r2SCAN+D3(BJ)-ATM gives Al₄Au₃Pt₃Ca₂ (Cmmm) (remark: doubtful: the cell and its end members may not have kept one structure) an energy relative to the composition-weighted average of CaPt₃Al₂ and CaAu₃Al₂ in their P6/mmm forms of 23.13 meV per atom.